Simulation summary

[RPBE on rescaled r2SCAN geometries] an extra N atom in amorphous Ru72B28, mean over cells, without zero-point energy (remark: not checked against measurements; a most stable site has a host atom moved to another place, and a lower one may have been missed; a learned potential made the glass): solution energy E_sol at the lowest-energy site (per atom, referenced to N2 gas) = 0.71 eV
[RPBE on rescaled r2SCAN geometries] an extra C atom in amorphous Mo2C, in one cell, at the most stable site, with nearby atoms Mo 2.06, Mo 2.09, Mo 2.11, Mo 2.13, Mo 2.13, Mo 2.23 Å away, without zero-point energy (remark: not checked against measurements; a learned potential made the glass): per-atom solution energy at the ground-state site, relative to diamond = -0.53 eV
[r²SCAN] one additional C atom incorporated in an amorphous Ru80P20 matrix, one supercell, lowest-energy site, neighbors Ru 2.06, Ru 2.07, Ru 2.07, Ru 2.11, Ru 2.19, Ru 2.20 Å, no zero-point energy (remark: not checked against measurements; a learned potential made the glass): per-atom solution energy at the ground-state site, relative to diamond = 0.37 eV
[r²SCAN] one additional O atom incorporated in an amorphous Ru80P20 matrix, before zero-point correction, for one supercell, atom in its lowest-energy position 1.92 Å, 2.04 Å, 2.05 Å and 2.10 Å from four nearby Ru atoms (remark: not checked against measurements; a most stable site has a host atom moved to another place, and a lower one may have been missed; a learned potential made the glass): dissolution energy per atom from gaseous triplet O2 at the most stable site = -0.70 eV